When a T-phase (P42/nmc) ZrO2 (101) film with 6 layers of metal ions and vacuum on both sides (indexed on a 3.6 × 3.6 × 5.2 Å cell, with 2 H2O taken up on each face, doped with 1 Al for Zr and 1 interstitial H per 45 Å² cell, dopants in the outermost cation layer) is calculated with r²SCAN on r²SCAN+rVV10 geometries (remark: not checked against measurements; sensitive to the arrangement of H), the E_vac offset change vs. undoped film (dopant-side face − far face) is 0.29 eV. We ran LDA on r²SCAN+rVV10 geometries on a T-phase (P42/nmc) Hf0.5Zr0.5O2 (101) film with 6 layers of metal ions and vacuum on both sides (indexed on a 3.6 × 3.6 × 5.2 Å cell, Hf and Zr in alternate planes, with 2 H2O taken up on each face, doped with 2 Gd for Hf and 1 O vacancy per 45 Å² cell, dopants in the outermost cation layer at the face with the higher vacuum level before doping) (remark: not checked against measurements; sensitive to the arrangement of H) and found that its change in the vacuum-level step ΔE_vac due to doping (high-E_vac minus low-E_vac surface, labeled before doping) is -1.55 eV. We ran r²SCAN+rVV10 on a substrate-free Hf0.5Zr0.5O2 film 6 cation layers thick, cut parallel to the (-111) plane of the monoclinic P21/c crystal (Hf and Zr in alternate planes, with 2 H2O taken up on each face, doped with 2 N for O and 1 O vacancy per 44 Å² cell, dopants in the outermost cation layer at the face with the higher vacuum level before doping) (remark: not checked against measurements; sensitive to the arrangement of H) and found that its change in the vacuum-level step ΔE_vac due to doping (high-E_vac minus low-E_vac surface, labeled before doping) is -0.85 eV. When a freestanding (001)-oriented Hf0.5Zr0.5O2 thin film 6 cation layers thick, cut from the ferroelectric orthorhombic Pca2_1 phase (polar axis c, Hf and Zr in alternate planes, 1×2 cell, with 2 × (OH⁻ added on the positive face and H⁺ added on the negative face), doped with 1 Ca for Hf and 1 O vacancy per 53 Å² cell, dopants in the outermost cation layer at the polarization's negative face) is calculated with PBEsol on r²SCAN+rVV10 geometries (remark: not checked against measurements; sensitive to the arrangement of H), the dopant-induced shift in the vacuum-level step ΔE_vac (P+ surface minus P− surface) is -0.79 eV.